DFT results

With GGA-PBEsol, we obtain for Na2AlH5 [P4/mmm] a direction-averaged hole mass mh (harmonic mean) of 0.890 mₑ, an arithmetic mean of the Voigt and Reuss shear moduli of 8.59 GPa, an E_VRH of 23.08 GPa, an elastic tensor component C11 of 51.75 GPa and an elastic tensor component C12 of 1.00 GPa. Calculations on Li2GaF5 [P4/mmm] with HSE06 (remark: doubtful) yield a direction-averaged hole mass mh (harmonic mean) of 2.842 mₑ. Calculations on Ba2Sr2AsSbCl2 [P2/m] with TASK (remark: doubtful) yield a direction-averaged hole mass mh (harmonic mean) of 0.949 mₑ. Calculations on LiSrAs [P63/mmc] with GGA-PBEsol yield a direction-averaged hole mass mh (harmonic mean) of 0.198 mₑ, an arithmetic mean of the Voigt and Reuss shear moduli of 35.68 GPa, an E_VRH of 83.82 GPa, an elastic tensor component C11 of 99.64 GPa and an elastic tensor component C12 of 18.16 GPa. With LDA, we obtain for BaSrZnF6 [Imm2] a direction-averaged hole mass mh (harmonic mean) of 3.903 mₑ. With rMS-RPBEl, we obtain for MgSiPSb [Cc] (remark: doubtful) a direction-averaged hole mass mh (harmonic mean) of 0.441 mₑ. With r²SCAN, we obtain for LiCuGa2Se3S [Cm] (remark: doubtful) a direction-averaged hole mass mh (harmonic mean) of 0.516 mₑ. Calculations on SnPbAuBr7 [P1] with r2SCAN-L (remark: doubtful) yield a direction-averaged hole mass mh (harmonic mean) of 1.139 mₑ. With TASK, we obtain for Sn4SSe2Te [Pmm2] (remark: doubtful: the gap is so narrow that the bands may be inverted) a direction-averaged hole mass mh (harmonic mean) of 0.093 mₑ. With r²SCAN, we obtain for HgGa4P4S [R3m] a direction-averaged hole mass mh (harmonic mean) of 0.241 mₑ. With vdW-DF3-opt2, we obtain for CaAl2P2 [R-3m] (remark: doubtful: the gap is so narrow that the bands may be inverted) a direction-averaged hole mass mh (harmonic mean) of 0.220 mₑ. Calculations on BiGaWO6 [P312] with HLE17 yield a direction-averaged hole mass mh (harmonic mean) of 0.638 mₑ. With GGA-PBEsol, we obtain for CsNaLiLaI6 [R3] (remark: doubtful) a direction-averaged hole mass mh (harmonic mean) of 1.294 mₑ. Calculations on Sc2ZnO4 [R3m] with r²SCAN yield a direction-averaged hole mass mh (harmonic mean) of 1.118 mₑ. With r²SCAN, we obtain for In2Ga2AlN5 [R3m] a direction-averaged hole mass mh (harmonic mean) of 0.384 mₑ. With r²SCAN, we obtain for MgCd2Zn2O5 [R3m] a direction-averaged hole mass mh (harmonic mean) of 0.586 mₑ.